{"compound": "NaAuPbTe2", "space_group": "P2/c, No. 13", "method": "optB86b-vdW", "atomic volume [A^3/atom]": 31.7}
{"compound": "monoclinic wolframite ScNbO4", "system": "+2% [001] uniaxial strain, lateral dimensions fixed", "method": "DFT (PBEsol)", "remark": "without LO-TO splitting", "highest optical phonon frequency at Γ [cm^-1]": 792}